Q: What does LAK give for O_i in a supercell of m-HfO<sub>2</sub>(001) between TaC(001) electrode slabs (N = 7.5×10¹³ cm⁻², inside the electrode at 3.9 Å from interface 2) (remark: one site in one model; only its sign was checked against measurements)?
A: The change in n-type Schottky barrier height, ΔSBH_n (positive with rising EWF) is -0.01 eV.

Q: What does RPBE//rev-vdW-DF2 give for *Hf(NH)Cl → *HfNCl + *H on the Hf/N-terminated HfN(100) facet (remark: the program warned about an electronic state; the barrier may be too low, as DFT didn't follow the whole path)?
A: The transition-state energy relative to the adsorbed reactant is 1.16 eV.

Task: estimate the B3LYP-D4/C-PCM result for the intermediate in the aqueous oxidation of the Si-Ge bond of SiH2(OH)-Ge(SiH3)3 (a cluster model of SiGe) by HO2⁻ (3 further explicit waters, etchant at 1 mol/L, multistep oxidation; at this point: adduct).
Answer: Si–Ge(leaving group) distance 2.674 Å

Q: What does r2SCAN meta-GGA give for Au on Hf's site in monoclinic HfO2 (P21/c) (in its lowest form at each charge) (remark: not checked against measurements)?
A: The lowest eigenvalue of the elastic dipole tensor in charge state -1, with the Fermi level at the VBM (positive for lattice expansion) is 1.9 eV, the middle eigenvalue of the elastic dipole tensor, charge state -1, E<sub>F</sub> at the valence band maximum (positive for lattice expansion) is 6.6 eV and the highest elastic dipole principal value for the defect with charge -1, Fermi level at the top of the valence band (expansion positive) is 12.5 eV.

Q: What does DFT (PBEsol) give for interstitial Cr in diamond cubic Si (Fd-3m) (charge +1, 5 unpaired electrons)?
A: The nearest-neighbor Cr–Si distance (4 Si atoms) is 2.46 Å, the Cr–Si bond-stretching stiffness for each of the 4 Si atoms closest to Cr is 4.7 eV/Å², the d(Cr–Si) for the 5th–10th nearest Si atoms is 2.72 Å and the Cr–Si stretching force constant for the 5th to 10th nearest Si atoms is 1.3 eV/Å².

Q: What does r2SCAN+rVV10 give for a 3-atom Pd cluster on bare TiN(100) (unreacted with the surface) (remark: this method missed its lab check)?
A: The energy of the heaped or upright form less the flat-lying form is 0.30 eV.

Q: What does LAK give for interstitial H in a stack of monoclinic HfO2(010) between Mo(110) electrodes with 5.6 more O per nm² (interface 1, 4.1 Å between the defect and the outermost electrode plane, in m-phase HfO<sub>2</sub>, 9.4·10¹³ cm⁻²) (remark: one site in one model; the defect moves or rebonds away from this site; only one void was searched; not checked against measurements)?
A: The E<sub>f</sub>(E<sub>F</sub>,electrode) relative to molecular H<sub>2</sub> is 1.02 eV.

Q: What does r2SCAN+rVV10//rev-vdW-DF2 give for CH<sub>3</sub>C adlayer on the Al/Sc-terminated Al<sub>3</sub>Sc(111) surface (periodic surface cell of 1.16 square nanometres) (remark: not checked against measurements; the surface itself rearranges; at best metastable in rev-vdW-DF2)?
A: The adsorbate formation energy averaged over the layer, 10.3 nm⁻², with chemical potentials set by CH<sub>4</sub>(g) and H<sub>2</sub>(g) is 2.52 eV.